Calculated properties

* Ge4SeS3 (#2), substitutional Re impurity at the Ge site (Re_Ge), an ordered alloy, on the 2i site with 2 S + 1 Se neighbours at a mean 2.48 Å: HSE06 d_NN(Re–S) at q = +1 2.37 Å, off-centre displacement of the Re atom at charge +1 0.83 Å, d_NN(Re–S) at q = 0 2.37 Å, off-centre displacement of the Re atom at charge 0 0.90 Å, d_NN(Re–S) at q = -1 2.36 Å, off-centre displacement of the Re atom at charge -1 0.89 Å